Simulation summary

Compound & System & Method & Result \\
\hline
beta-gallium oxide & complex of Li replacing Ga and Hf replacing Ga, charge +1, spin 1, on the Ga site with 4 O at a mean 1.84 Å and the Ga site with 6 O at a mean 2.00 Å, about C1 symmetry, nucleus: Li with 4 O at 1.82 to 1.94 Å, part of the defect, 1.94 Å from the atom with the most spin & r2SCAN on HSE06 geometries & isotropic hyperfine constant a(⁷Li) -3.40 MHz; ⁷Li dipolar hyperfine coupling T (A∥ = a_iso + 2T) -1.41 MHz; quadrupole coupling constant χ(⁷Li) 0.14 MHz; net spin within the atom's Voronoi cell -0.007 electrons \\
wurtzite aluminum nitride & complex of Si replacing Al and Li replacing Al, charge 0, spin 1/2, about C1 symmetry, nucleus: Li with 4 N at 1.93 to 2.36 Å, part of the defect, 2.36 Å from the atom with the most spin & HSE & isotropic hyperfine constant a(⁷Li) -7.30 MHz; ⁷Li dipolar hyperfine coupling T (A∥ = a_iso + 2T) 2.65 MHz; quadrupole coupling constant χ(⁷Li) -0.39 MHz; asymmetry parameter η 0.21; net spin within the atom's Voronoi cell 0.020 electrons; l = 0 projected spin population in the atom's PAW sphere -0.001 electrons \\
hexagonal gallium nitride & complex of Li replacing Ga and In replacing Ga, charge -1, spin 1/2, about Cs symmetry, nucleus: Li with 4 N at 1.95 to 2.36 Å, part of the defect, 2.36 Å from the atom with the most spin & PBEsol on HSE06 geometries & isotropic hyperfine constant a(⁷Li) -2.58 MHz; ⁷Li dipolar hyperfine coupling T (A∥ = a_iso + 2T) 1.62 MHz; quadrupole coupling constant χ(⁷Li) -0.31 MHz; net spin within the atom's Voronoi cell 0.016 electrons \\
B4 zinc oxide & complex of N replacing O and Li replacing Zn, charge -1, spin 1/2, about C3v symmetry, nucleus: Li with 3 O at 1.92 Å and 1 N at 2.32 Å, part of the defect, 2.32 Å from the atom with the most spin & HSE & isotropic hyperfine constant a(⁷Li) 7.81 MHz; ⁷Li dipolar hyperfine coupling T (A∥ = a_iso + 2T) 3.43 MHz; quadrupole coupling constant χ(⁷Li) -0.28 MHz; asymmetry parameter η 0.00; net spin within the atom's Voronoi cell 0.040 electrons; l = 0 projected spin population in the atom's PAW sphere 0.001 electrons \\